DFT results

With DFT (r2SCAN), we obtain for the (100) surface plane of Pt2CuAl in #139 (9.9-Å-thick slab) a mean distance to the nearest neighbour of 2.600 Å, a distance between the film's outermost nuclei of 8.111 Å and a shortest distance between two atoms of 2.568 Å.